Hf(NEt2)4 adsorbed on Si(100)-(2×1), with one OH and one H on each dimer, and every OH on the same side of the row (coverage 0.42 per nm², reacted: HfC16H41N4 (with H from the surface, on O)) was studied in r2SCAN+rVV10 (remark: not checked against measurements; other products may be lower), where its adsorption energy with surface reaction, referenced to the gas-phase molecule (exothermic negative) equals -2.05 eV.